Calculated properties

RuH2(PF3)2 adsorbed on Ru(0001) by rev-vdW-DF2 (remark: a ligand is bound by another atom than usual) → minimum Ru-Ru bond length between adsorbate and surface 2.48 Å, shortest adsorbate-to-substrate P–Ru bond distance 2.17 Å, shortest adsorbate-to-substrate H–Ru bond distance 1.75 Å, length of the Ru–F bond in the adsorbed state 2.34 Å, length of the longest F-P bond within the adsorbed species 1.66 Å, length of the Ru–P bond in the adsorbed state 2.19 Å